ZrMnNi [Imma] | DFT (r2SCAN) | nearest neighbours (Mn–Ni) 2.52 Å | nearest neighbours (Zr–Ni) 2.91 Å
FeNiPt [Cm] | DFT (r2SCAN) | nearest neighbours (Fe–Pt) 2.56 Å | nearest neighbours (Fe–Ni) 2.58 Å | nearest neighbours (Ni–Pt) 2.58 Å
TaVMo₂B₄ [Amm2] | DFT (r2SCAN) | nearest neighbours (B–B) 1.79 Å | nearest neighbours (V–B) 2.28 Å | nearest neighbours (Mo–B) 2.31 Å | nearest neighbours (Ta–B) 2.34 Å
Nd₃UO₆Cl₃ [P6₃/m] | DFT (r2SCAN) | nearest neighbours (U–O) 2.09 Å | nearest neighbours (Nd–O) 2.41 Å | nearest neighbours (Nd–Cl) 2.99 Å
La₈SnBi₅ [I4̄] | r2SCAN+rVV10 | nearest neighbours (La–Sn) 3.22 Å | nearest neighbours (La–Bi) 3.27 Å
NaLaCu₂P₂ [P3̄m1] | DFT (r2SCAN) | nearest neighbours (Cu–P) 2.35 Å | nearest neighbours (Na–Cu) 3.03 Å | nearest neighbours (La–P) 3.05 Å
CuGaAl [P4/nmm] | DFT (r2SCAN) | nearest neighbours (Cu–Al) 2.47 Å | nearest neighbours (Cu–Ga) 2.49 Å
CsCaBiF6 [Imma] | DFT (r2SCAN) | nearest neighbours (Ca–F) 2.18 Å | nearest neighbours (Bi–F) 2.25 Å | nearest neighbours (Cs–F) 2.86 Å